DFT results

Mo(110), with half a layer of O in threefold hollows (2×1), surface Mo atom (bonded to 2 O and 10 Mo, and to O of the adsorbate; 1.1 Å below the adsorbate-free surface's top heavy atom) beside intact adsorbed W(CO)6, coverage 0.89 per nm² by PBEsol ΔSCF on r2SCAN+rVV10 geometries (remark: its lab check passed, but had no case like this; at best metastable, as a reacted form is lower) => binding energy of the Mo 3d5/2 photoemission line (zero at the Fermi level, calibrated using one measured line) 228.24 eV, Mo 3d5/2 CLS relative to the substrate component 0.35 eV
gaseous germanium dichloride (GeCl2), Ge atom (bonded to 2 Cl), free molecule by r2SCAN ΔSCF on r2SCAN+rVV10 geometries (remark: a 3p hole stands in for the 3d one) => Ge 3d5/2 XPS binding energy on the vacuum scale with single-line experimental calibration 38.49 eV, germanium 3d5/2 core-electron binding energy shift (ΔCEBE) from Ge bonded to 4 H in gaseous GeH₄ 1.64 eV, Ge 3d5/2 initial-state shift vs. Ge bound to 4 H in GeH₄(g) 1.79 eV, final-state contribution to the Ge 3d5/2 core-level shift relative to Ge bonded to 4 H in gas-phase GeH₄ -0.15 eV
amorphous InZnO_x (In/Zn = 1/3), O atom (bonded to 3 In; to 4 In without the defect; 2.87 Å from the defect) at an O vacancy (charge 0; the missing O was bonded to 2 In and 2 Zn; nearest metals Zn at 1.6 Å, In at 2.0 Å, Zn at 2.2 Å, In at 2.6 Å and Zn at 2.7 Å) by r2SCAN (remark: not checked against measurements; a learned potential made the glass; it may ionize in a larger cell; with the core hole its sign may differ) => O 1s binding energy shift without final-state effects, relative to the O average in the defect-free film 0.01 eV, ΔE_B(O 1s, initial state) with respect to the same site in the defect-free cell -0.02 eV
wurtzite ZnO with Cd on 25% of the cation sites, stress-free, one quasi-random Zn36Cd12O48 cell, uniform polarization reversal through the layered hexagonal structure by HSE06 on r2SCAN+rVV10 geometries => calculated band gap (at the transition state) 2.09 eV
amorphous InGaZnO4, Ga atom (bonded to 4 O; to 5 O without the defect; 2.29 Å from the defect) at an O vacancy holding one H (charge +1; as H on metal; the missing O was bonded to 1 In, 1 Ga and 1 Zn; nearest metals In at 1.9 Å, Ga at 2.3 Å, Zn at 2.4 Å, In at 2.8 Å and In at 3.4 Å) by HSE06 on r2SCAN geometries (remark: such values missed their lab check; a learned potential made the glass) => ⁷¹Ga NMR quadrupolar coupling parameter C_Q 28.6 MHz
amorphous SiO₂ with 4.1 F/nm², ligand transfer F* + Hacac → acac* + HF, which hands acac to a top Si atom (originally bonded to 3 O and 1 F), 1.45 nm² slab cell by r2SCAN+rVV10 (remark: one patch of a glass that a learned potential made) => O-Si separation at the saddle point (bond formed in the reaction) 1.67 Å, H-F separation at the saddle point (bond formed in the reaction) 1.18 Å, r(H-O) at the TS, bond broken 1.16 Å, r(F-Si) at the TS, bond broken 2.13 Å, lower bound on the imaginary frequency of the first-order saddle point 221 cm^-1
GaN(0001) with every outermost Ga singly capped (OH:H₂O = 3:1), after adsorptive uptake of 7.6 HF nm⁻², removal of one surface atom as NH3(g), 1.05 nm² slab cell by HSE06//r2SCAN+rVV10 (remark: not checked against measurements; a rebuilt layer, which a real surface needn't reach; an upper bound; the polar slab has an unscreened field; the starting surface has a lower form) => removal energy at the easiest site found, with any ligands taken from the surface 0.31 eV
reaction Al(CH3)* → Al* + CH3* on Al-terminated γ-TiAl(110) by harmonic transition-state theory on rev-vdW-DF2 (remark: this method missed its lab check on barriers) => log10 k_f(200 °C) in s⁻¹ -0.7, log10 k_f(300 °C) in s⁻¹ 1.6, log10 k_f(400 °C) in s⁻¹ 3.1, log10 of the reverse rate constant in s⁻¹ at 300 °C, per site at unit coverages 10.9